IrTaHf2 (P4/mmm, no. 123), neutral antisite Ta on the Ir sublattice, supercell size: 32 atoms, reference: pure elements by r2SCAN+SOC => defect formation enthalpy ΔH_f 2.8 eV
Zn3Cd2S2Se3 (Cm, no. 8) by AM05 => computed widest gap in the density of states around E_F 0.738 eV, computed E_gap (HOMO-LUMO) 0.738 eV
Al2Ni2Sc(1 0 0) slab (P4/nmm, no. 129), 7.6 Å thick by r2SCAN-L => vacuum work function 4.2 eV
AgHS (Ama2), (110) surface, 10.8 Å film by TPSS (remark: doubtful: it includes the strain energy of another functional's geometry) => surface energy σ 0.0 J m-2
Ir5Nb3 (Amm2, no. 38) by PBEsol => isotropic aggregate V_S 3.002 km s⁻¹, Θ_D (elastic) 403.0 K
hexagonal ditungsten trinitride by r2SCAN+D3(BJ) => computed bandgap 0.0 eV
InAg3 (C2/m, no. 12) by r2SCAN+SOC => density of states N(E) averaged over approximately E_F ± 0.4 eV 0.297 states/eV per atom
Sc5Sb4Se (Immm), neutral Sb-on-Sc antisite (site 2 of 3), 30-atom cell, from the pure elements by HSE06 (remark: doubtful: it includes the strain energy of another functional's geometry) => defect formation enthalpy ΔH_f 3.6 eV
Al5InP3Sb3 (P3m1, no. 156), neutral missing P atom (site 1 of 3), supercell size: 48 atoms, reference: pure elements by vdW-DF-cx (remark: doubtful: it includes the strain energy of another functional's geometry) => defect formation enthalpy ΔH_f 2.7 eV
CaPtCuGa2 (P4/nmm), (100) surface, 6.4 Å film by HSE06 (remark: doubtful) => density of states N(E) averaged over approximately E_F ± 0.2 eV 0.307 states/eV per atom
Nb2Ni (I4/mcm), (101) surface, 11.4 Å film by HSE06 (remark: doubtful: it includes the strain energy of another functional's geometry) => surface energy σ 2.7 J m-2
Ti4MgO8(0 0 1) slab (F-43m, no. 216), 12.6 Å thick by r2SCAN (remark: doubtful: the k-mesh, or the interpolation on it, may be too coarse) => vacuum work function 3.2 eV
Ti2Pd2Ni2InAl (P-4m2) by optB88-vdW => density of states N(E) averaged over approximately E_F ± 0.4 eV 0.788 states/eV per atom
Au4Y4SiGe3 (Cm, no. 8) by PBEsol => formation energy -0.9 eV/atom
MgGa2Te4 (R-3m), neutral Mg-on-Te antisite (4-fold site), 28-atom cell by LDA => computed E_gap (HOMO-LUMO) 0.000 eV
In3Y10Te3 (P-62m, no. 189), Se-on-Te substitution, sublattice concentration 1/6 by HSE06 => density of states N(E) averaged over approximately E_F ± 0.4 eV 0.553 states/eV per atom